Boltzmann equation in r²SCAN run on ordered Cd₀.₅Zn₀.₅Br₂ in #110, temperature: 300 finished: r2SCAN BTE lattice thermal conductivity at 300 K, averaged over x, y and z = 0.21 W m⁻¹ K⁻¹, lattice thermal conductivity along the least conductive direction at 300 K (BTE, r2SCAN) = 0.19 W m⁻¹ K⁻¹, κ_ph anisotropy ratio (max/min, 300 K, r2SCAN-BTE) = 1.41, average frequency-normalised phonon broadening at 300 K at the r2SCAN level = 6.1 %, wave-like tunneling fraction of the lattice thermal conductivity at 300 K calculated with r2SCAN = 57 %
Boltzmann equation in r²SCAN+rVV10 run on HgSe₄ in #152, temperature: 300 finished: r2SCAN BTE lattice thermal conductivity at 300 K, averaged over x, y and z = 0.67 W m⁻¹ K⁻¹, lattice thermal conductivity along the least conductive direction at 300 K (BTE, r2SCAN) = 0.58 W m⁻¹ K⁻¹, κ_ph anisotropy ratio (max/min, 300 K, r2SCAN-BTE) = 1.48, ⟨Γ/ω⟩ (phonon BTE, r2SCAN, 300 K) = 2.88 %, proportion of κ_L due to wave-like phonon tunnelling at 300 K (Boltzmann equation, r2SCAN) = 16.78 %
Boltzmann equation in r²SCAN+rVV10 run on Si₂Te₃ in #8, temperature: 300 (remark: relaxed again to a c axis 8% shorter than its try's) finished: r2SCAN BTE lattice thermal conductivity at 300 K, averaged over x, y and z = 0.67 W m⁻¹ K⁻¹, lattice thermal conductivity along the least conductive direction at 300 K (BTE, r2SCAN) = 0.31 W m⁻¹ K⁻¹, κ_ph anisotropy ratio (max/min, 300 K, r2SCAN-BTE) = 2.89, ⟨Γ/ω⟩ (phonon BTE, r2SCAN, 300 K) = 1.80 %, proportion of κ_L due to wave-like phonon tunnelling at 300 K (Boltzmann equation, r2SCAN) = 9.77 %
Boltzmann equation in r²SCAN run on Mg3Sb2 in C2/m, temperature: 300 finished: r2SCAN BTE lattice thermal conductivity at 300 K, averaged over x, y and z = 0.68 W m⁻¹ K⁻¹, lattice thermal conductivity along the least conductive direction at 300 K (BTE, r2SCAN) = 0.66 W m⁻¹ K⁻¹, κ_ph anisotropy ratio (max/min, 300 K, r2SCAN-BTE) = 1.05, average frequency-normalised phonon broadening at 300 K at the r2SCAN level = 5.3 %, wave-like tunneling fraction of the lattice thermal conductivity at 300 K calculated with r2SCAN = 42 %; vs lab value: Mg3Sb2 (P-3m1): thermal conductivity = 1.4 W/(m K) (300 K, lattice part, undoped p-type, approximate)
Boltzmann equation in r²SCAN+rVV10 run on B₂OS₂ in #166, temperature: 300 finished: r2SCAN BTE lattice thermal conductivity at 300 K, averaged over x, y and z = 44.17 W m⁻¹ K⁻¹, r2SCAN+vdW average phonon linewidth-to-frequency ratio at 300 K = 1.0 %, proportion of κ_L due to wave-like phonon tunnelling at 300 K (Boltzmann equation, r2SCAN) = 0.00 %
Boltzmann equation in r²SCAN run on CsKCdSiTe4 in C2/c, temperature: 300 finished: r2SCAN BTE lattice thermal conductivity at 300 K, averaged over x, y and z = 0.25 W m⁻¹ K⁻¹, lattice thermal conductivity along the least conductive direction at 300 K (BTE, r2SCAN) = 0.21 W m⁻¹ K⁻¹, κ_ph anisotropy ratio (max/min, 300 K, r2SCAN-BTE) = 1.40, average frequency-normalised phonon broadening at 300 K at the r2SCAN level = 7.8 %, wave-like tunneling fraction of the lattice thermal conductivity at 300 K calculated with r2SCAN = 50 %
Boltzmann equation in r²SCAN run on O₆RhSbSn in #102, temperature: 300 finished: r2SCAN BTE lattice thermal conductivity at 300 K, averaged over x, y and z = 34.45 W m⁻¹ K⁻¹, κ_lat along the lowest-conductivity axis (T = 300 K, r²SCAN) = 29.9 W m⁻¹ K⁻¹, κ_ph anisotropy ratio (max/min, 300 K, r2SCAN-BTE) = 1.46, ⟨Γ/ω⟩ (phonon BTE, r2SCAN, 300 K) = 0.55 %, proportion of κ_L due to wave-like phonon tunnelling at 300 K (Boltzmann equation, r2SCAN) = 1.02 %
Boltzmann equation in r²SCAN+rVV10 run on SSe₂ in #14, temperature: 300 (remark: relaxed again to a b axis 6% shorter than its try's) finished: r2SCAN BTE lattice thermal conductivity at 300 K, averaged over x, y and z = 1.00 W m⁻¹ K⁻¹, ⟨Γ/ω⟩ (phonon BTE, r2SCAN, 300 K) = 3.85 %, proportion of κ_L due to wave-like phonon tunnelling at 300 K (Boltzmann equation, r2SCAN) = 11.51 %
Boltzmann equation in r²SCAN run on CaO₆Pt₃ in #65, temperature: 300 finished: r2SCAN BTE lattice thermal conductivity at 300 K, averaged over x, y and z = 42.65 W m⁻¹ K⁻¹, lattice thermal conductivity along the least conductive direction at 300 K (BTE, r2SCAN) = 35.38 W m⁻¹ K⁻¹, κ_ph anisotropy ratio (max/min, 300 K, r2SCAN-BTE) = 1.42, ⟨Γ/ω⟩ (phonon BTE, r2SCAN, 300 K) = 0.58 %, proportion of κ_L due to wave-like phonon tunnelling at 300 K (Boltzmann equation, r2SCAN) = 0.38 %
Boltzmann equation in r²SCAN run on triclinic B₂Mg₂O₅, temperature: 300 finished: r2SCAN BTE lattice thermal conductivity at 300 K, averaged over x, y and z = 10.94 W m⁻¹ K⁻¹, κ_lat along the lowest-conductivity axis (T = 300 K, r²SCAN) = 8.42 W m⁻¹ K⁻¹, κ_L,max/κ_L,min (r2SCAN, 300 K) = 1.6, average frequency-normalised phonon broadening at 300 K at the r2SCAN level = 1.3 %, proportion of κ_L due to wave-like phonon tunnelling at 300 K (Boltzmann equation, r2SCAN) = 5.00 %
Boltzmann equation in r²SCAN run on N₂SnZn in #26, temperature: 300, grain: 20 finished: r2SCAN BTE lattice thermal conductivity at 300 K, averaged over x, y and z = 53.64 W m⁻¹ K⁻¹, lattice thermal conductivity along the least conductive direction at 300 K (BTE, r2SCAN) = 47.32 W m⁻¹ K⁻¹, κ_ph anisotropy ratio (max/min, 300 K, r2SCAN-BTE) = 1.31, ⟨Γ/ω⟩ (phonon BTE, r2SCAN, 300 K) = 0.40 %, proportion of κ_L due to wave-like phonon tunnelling at 300 K (Boltzmann equation, r2SCAN) = 0.00 %, r²SCAN κ_l,avg at T = 300 K and grain size d = 20 nm = 9 W m⁻¹ K⁻¹
Boltzmann equation in r²SCAN run on Cu₂SiTe₃ in #36, temperature: 300 finished: r2SCAN BTE lattice thermal conductivity at 300 K, averaged over x, y and z = 6.76 W m⁻¹ K⁻¹, lattice thermal conductivity along the least conductive direction at 300 K (BTE, r2SCAN) = 6.43 W m⁻¹ K⁻¹, κ_ph anisotropy ratio (max/min, 300 K, r2SCAN-BTE) = 1.09, ⟨Γ/ω⟩ (phonon BTE, r2SCAN, 300 K) = 1.19 %, proportion of κ_L due to wave-like phonon tunnelling at 300 K (Boltzmann equation, r2SCAN) = 1.20 %